- BaFeF4 [No. 36], start: r²SCAN: DFT (r2SCAN) band gap of the r2SCAN run from which G0W0 starts 1.41 eV
- YMoO3 [No. 62], start: r²SCAN: DFT (r2SCAN) band gap of the r2SCAN run from which G0W0 starts 1.64 eV
- La2MgNbO6 [P21/c], start: r²SCAN: DFT (r2SCAN) band gap of the r2SCAN run from which G0W0 starts 0.63 eV
- MgMnF5 [P-1], start: r²SCAN: DFT (r2SCAN) band gap of the r2SCAN run from which G0W0 starts 1.20 eV
- wolframite nickel(II) tungstate, start: r²SCAN: DFT (r2SCAN) band gap of the r2SCAN run from which G0W0 starts 2.23 eV
- FeTiTaO6 [No. 102], start: r²SCAN: DFT (r2SCAN) band gap of the r2SCAN run from which G0W0 starts 1.84 eV
- Ca2V3O8 [C2/m], start: r²SCAN: DFT (r2SCAN) band gap of the r2SCAN run from which G0W0 starts 0.40 eV